(0001)-oriented α-Al₂O₃ with a hydroxylated surface (15.3 bridging OH sites/nm²), band of the C-C stretch of CH bonded to two C and Hf (mixed with the bend of CH bonded to two C and Hf; the 4th highest in wavenumber of 4 such; one mode per cell) at the reacting site after the step O-H* + Hf(MeCp)2Me(OMe) → O-Hf(MeCp)2(OMe)* + CH4, lateral cell size 1.4 nm²
functional: PBEsol
remark: not checked against measurements; the product may have lower forms
IR intensity per cell from the dynamic dipole normal to the surface: 0.1 km/mol

H/Si(110) (H-capped everywhere but the reacting site), band of the bend of SiH bonded to three Si (4 modes per cell) at the reacting site before the step SiH2Cl2(g) → SiH2Cl* + Cl* (at two bonded surface atoms (bare Si and bare Si)), lateral cell size 1.3 nm²
functional: r2SCAN+rVV10
remark: not checked against measurements; this method's intensities are noisy on Si and Ge, and weak ones by twofold or more
IR intensity per cell from the dynamic dipole normal to the surface: 1.6 km/mol

β-Si₃N₄(0001) with NH₂ and NH coverages of 6.0 and 6.0 nm⁻², band of the bend of CH bonded to two C and Hf (mixed with the C-C stretch of CH bonded to two C and Hf; the 3rd highest in wavenumber of 5 such; 6 modes per cell) at the reacting site after the step N-H* + Hf(MeCp)2Me(OMe) → N-Hf(MeCp)2(OMe)* + CH4, lateral cell size 1.5 nm²
functional: rev-vdW-DF2
remark: not checked against measurements; the product may have lower forms
IR intensity per cell from the dynamic dipole normal to the surface: 30 km/mol

α-quartz SiO2(0001) with 9.7 F per nm², band of the Si-F stretch of F bonded to Si (the higher in wavenumber of 2 such; one mode per cell), lateral cell size 1.4 nm²
functional: PBEsol
remark: not checked against measurements; rough, from few k-points
integrated IR absorption intensity per cell, summed over both in-plane polarisations: 570 km/mol

OH/H₂O-terminated AlN(0001) (3:1 ratio, all surface Al atoms capped), band of the O-H stretch of hydrogen-bonded OH2 bonded to Al (the 5th highest in wavenumber of 6 such; one mode per cell), lateral cell size 1.0 nm²
functional: r2SCAN+rVV10
remark: not checked against measurements; the slab has an unscreened polarization field; noisy force constants
IR intensity per cell from the dynamic dipole normal to the surface: 2.9 km/mol

hydroxylated m-HfO₂(1̄11) surface (OH coverage: 2.3 nm⁻² terminal, 2.3 nm⁻² bridging), band of the Hf-Cl stretch of Cl bonded to Hf (mixed with the skeletal bend at Hf bonded to seven O; 2 modes per cell) at the reacting site after the step O-HfCl3* + H2O → O-HfCl2(OH)* + HCl (earlier: HfCl4 binds at O-H and loses Cl as HCl), lateral cell size 1.3 nm²
functional: r2SCAN+rVV10
remark: not checked against measurements; the product may have lower forms; less sure, as it couples to atoms that were held
IR intensity per cell from the dynamic dipole normal to the surface: 35 km/mol

H-terminated diamond(111) (one H per surface C atom), band of the rock of CH3 bonded to Si (the lower in wavenumber of 2 such; 2 modes per cell) at the reacting site after the step C-H* + SiMe3(NMe2) → C-SiMe3* + HNMe2, lateral cell size 0.9 nm²
functional: r2SCAN+rVV10
remark: not checked against measurements; the product may have lower forms
IR intensity per cell from the dynamic dipole normal to the surface: 0.0 km/mol

germanium (100)-(2×1) surface with one OH group and one hydrogen atom per dimer and the groups lined up on one side of the row, band of the Ge-O stretch of OH bonded to Ge (2 modes per cell) at the reacting site before the step O-H* + Hf(NEtMe)4 → O-Hf(NEtMe)3* + HNEtMe, lateral cell size 1.3 nm²
functional: rev-vdW-DF2
remark: not checked against measurements
IR intensity per cell from the dynamic dipole normal to the surface: 49 km/mol

4H-SiC(0001) slab with one H adsorbed on every first-layer Si atom, band of the symmetric Mo-O stretch of O bonded to Mo (one mode per cell) at the reacting site after the step Si-H* + MoO2Cl2 → Si-MoO2Cl* + HCl, lateral cell size 1.0 nm²
functional: PBEsol
remark: not checked against measurements; the product may have lower forms
IR intensity per cell from the dynamic dipole normal to the surface: 5.1 km/mol